Q: What does r2SCAN+rVV10 give for Al3Ru2 (space group I4/mmm, #139)?
A: The DOS near E_F (about ±0.4 eV) is 0.288 states/eV per atom.

Q: What does DFT-r2SCAN give for the Mo4W2Ta2Ti (001) surface (space group C2/m, #12) (13.4 Å thick film)?
A: The surface energy is 2.89 J/m2.

Task: estimate the N12-SX result for the Sn3SeTe2 (11-20) surface (space group P-3m1, #164) (8.7 Å thick film).
Answer: IP 4.63 eV

Q: What does PET-OMAD-S (machine-learned potential) give for V2NbHfC4 (space group R3m, #160)?
A: The elastic stiffness coefficient c44 is 189.4 GPa and the Hill-averaged Poisson ratio is 0.242.